First-principles data

Q: What does DFT-HSE06 give for a complex of Zn on a lattice site and a Cr interstitial defect in diamond cubic Si (charge 0, spin 2, about Cs symmetry, nucleus: Cr with 1 Zn at 2.45 Å and 9 Si at 2.54 to 2.84 Å, part of the defect and with the most spin) (remark: not checked against measurements)?
A: The quadrupole coupling eQVzz/h of ⁵³Cr is 15.3 MHz and the field-gradient asymmetry η is 0.65.